First-principles data

3C-SiC (F-43m), C on Si's site next to C on Si's site, 3C polytype, charge +1, spin 1/2, about Cs symmetry, nucleus: C with 1 C at 1.57 Å and 2 Si at 1.90 Å, with the most spin
functional: hybrid DFT (HSE06)
principal ¹³C hyperfine coupling constant of smallest magnitude: 37.5 MHz
middle principal component of the carbon-13 HFC tensor (ordered by magnitude): 39.2 MHz
¹³C hyperfine tensor eigenvalue with the largest absolute value: 224 MHz
core-polarization contribution to the ¹³C isotropic hyperfine coupling constant: -72.1 MHz

C (Fd-3m, cubic), Au(C) center, charge 0, spin 3/2, about Td symmetry, nucleus: C with 3 C at 1.49 Å and 1 Au at 1.91 Å, 1.91 Å from the atom with the most spin, mean of 4 alike
functional: hybrid DFT (HSE06)
principal ¹³C hyperfine coupling constant of smallest magnitude: 1.31 MHz
middle principal component of the carbon-13 HFC tensor (ordered by magnitude): 1.31 MHz
¹³C hyperfine tensor eigenvalue with the largest absolute value: 46.2 MHz
core-polarization contribution to the ¹³C isotropic hyperfine coupling constant: -19.0 MHz